Computed values

* BeSiP2 (space group I-42d, #122), carriers: electrons: PBEsol, with HSE06's band energies acoustic phonons' share of the electrons' resistance, to the nearest 5% 35 %, electrons' density-of-states mass on HSE06's bands 0.84 mₑ
* Cu3Au3Ta2Te8 (space group R3m, #160), temperature: 600, bands: hse06, carriers: holes, doping: 19: phonons at Γ and the response to a field (r2SCAN) static permittivity, as AMSET was given it 9.5, polar phonon's effective energy 12 meV